- perovskite-type CdGeO3: r2SCAN (remark: without LO-TO splitting) ω_max(Γ) 747 cm⁻¹
- Co3Fe2Mn in P4/mmm: r2SCAN (remark: without LO-TO splitting) ω_max(Γ) 325 cm⁻¹